{"compound": "InAl2NAsP", "space_group": "Pm", "method": "r2SCAN+rVV10", "reflectance at 589 nm [%]": 25.99, "refractive index at 589 nm": 3.056, "extinction coefficient at 589 nm": 0.255, "refractive index at 193 nm": 1.816, "extinction coefficient at 193 nm": 2.351}
{"compound": "monoclinic La1 Na2 S1 Sb1 Te3", "space_group": "Pm, monoclinic", "method": "AM05", "remark": "doubtful", "electron effective mass [electron masses]": 0.26}
{"compound": "211 MAX phase Ti2AlC", "system": "+4.5% biaxial strain in the (10-10) plane", "method": "hybrid DFT (HSE06)", "theoretical band gap [eV]": 0.00, "experiment": "unstrained Ti2AlC (MAX phase, P63/mmc): band gap 0 eV (a metal, no gap)"}
{"compound": "Hf2ZrSn2Se10", "space_group": "P-3m1", "method": "rev-vdW-DF2", "formation energy [eV per atom]": -0.94}
{"compound": "tetragonal Mg2Sc2Ti intermetallic", "space_group": "I4/mmm, tetragonal", "method": "DFT (LDA)", "density of states within about 0.2 eV of the Fermi level [states/eV per atom]": 0.893}
{"compound": "monoclinic Mg3Al2P4 (magnesium aluminum phosphide)", "space_group": "C2/c, monoclinic", "system": "at 3 GPa", "method": "DD-PBE0", "onset of strong absorption (10 per μm) [eV]": 3.286, "reflectance at 589 nm [%]": 27.09, "refractive index at 589 nm": 3.171, "extinction coefficient at 589 nm": 0.000, "refractive index at 193 nm": 1.851, "extinction coefficient at 193 nm": 2.910}
{"compound": "TiWCo6", "space_group": "Fm-3m", "method": "DFT (LDA)", "formation energy [eV per atom]": -0.29}
{"compound": "orthorhombic BaAuSn intermetallic", "space_group": "Pmmm, orthorhombic", "method": "PET-OMat-S (machine-learned potential)", "formation energy [eV per atom]": -0.68}